DFT results

Q: What does a mean-field microkinetic model on RPBE//rev-vdW-DF2 (worse than guessing on published processes) give for thermal TiSi2 ALD with TiI4 in the first half-cycle and Si3H8 in the second, on the Si termination of C49-TiSi2(021) (a < c < b) (doses: 10 Pa for 2 s then 100 Pa for 10 s, with 5 s purges) (remark: this model missed its lab check; some by-products' volatility is assumed; no growth of TiSi2; that may be false, as this functional puts deposition too far uphill)?
A: The net Si growth per cycle (100 °C) is 0.00 atoms/nm², the net Ti growth per cycle (100 °C) is 0.00 atoms/nm², the net Si growth per cycle (300 °C) is -0.062 atoms/nm² and the net Ti growth per cycle (300 °C) is -0.032 atoms/nm².

Q: What does a mean-field microkinetic model on RPBE//rev-vdW-DF2 (worse than guessing on published processes) give for the TaSi2 film grown by thermal ALD from sequential TaI5 and SiH3N(CH3)2 exposures, in that order, on Si-terminated TaSi2(10-12) (doses: 10 Pa for 2 s then 100 Pa for 10 s, with 5 s purges) (remark: this model missed its lab check; growth from the precursor alone may be false; some by-products' volatility is assumed; saturation is unsure, as dense layers rebuild the surface; self-limited growth)?
A: The net Si growth per cycle (400 °C) is 6.2 atoms/nm² and the net Ta growth per cycle (400 °C) is 3.1 atoms/nm².

Q: What does a mean-field microkinetic model on optB88-vdW//rev-vdW-DF2 (worse than guessing on published processes) give for the thermal ALD process for WSi2 with WO2Cl2 as the first precursor and SiH3Cl as the second reactant on Si-terminated tetragonal WSi2(112) (doses: 10 Pa for 2 s then 100 Pa for 10 s, with 5 s purges) (remark: this model missed its lab check; some by-products' volatility is assumed; saturation is unsure, as dense layers rebuild the surface; no growth of WSi2, with solid SiO2 favoured; that may be false, as this functional puts deposition too far uphill; not yet steady)?
A: The net Si growth per cycle (100 °C) is 0.00 atoms/nm², the net W growth per cycle (100 °C) is 0.00 atoms/nm², the net Si growth per cycle (200 °C) is 0.023 atoms/nm², the net W growth per cycle (200 °C) is 0.012 atoms/nm², the net Si growth per cycle (400 °C) is 0.00 atoms/nm² and the net W growth per cycle (400 °C) is 0.00 atoms/nm².

Q: What does a mean-field microkinetic model on rev-vdW-DF2 (worse than guessing on published processes) give for thermal ALD of TiSi on Si-terminated TiSi(210) (axes b < c < a) from TiCl4, then SiHCl3, then H2 (doses: 10 Pa for 2 s then 100 Pa for 10 s then 100 Pa for 10 s, with 5 s purges) (remark: this model missed its lab check; no growth of TiSi; that may be false, as this functional puts deposition too far uphill; the amount may depend on the film's assumed reach)?
A: The net Si growth per cycle (300 °C) is 0.00 atoms/nm² and the net Ti growth per cycle (300 °C) is 0.00 atoms/nm².